Computed values

[r²SCAN+rVV10] initially bare Mo(110), after adsorbing 1.2 Br per nm², 0.84 nm² cell (remark: from a provisional projection): mean ICOHP per Br-Mo bond, added Br with 3 Mo neighbors = -1.92 eV, mean Br-Mo bond order (ICOBI) for added Br bonded to 3 Mo = 0.31